| Compound | Space group | Case | Functional | Remark | Density of states within about 0.4 eV of the Fermi energy [states/eV per atom] |
|---|---|---|---|---|---|
| cubic Si4GeC3 | P-43m | neutral interstitial germanium (Ge_i), 32-atom cell | PBE | - | 0.096 |
| Pb2Ge2Se2STe3 | Cm | - | r2SCAN | - | 0.424 |
| triclinic NbWMo2S8 | P1 | neutral hydrogen at an interstitial site (H_i), 24-atom cell | r2SCAN+D3(BJ)-ATM | doubtful | 0.131 |
| hexagonal Ag3As (trisilver arsenide) | P63cm | arsenic-site selenium (Se_As), 1 in 6 | PBEsol | - | 0.261 |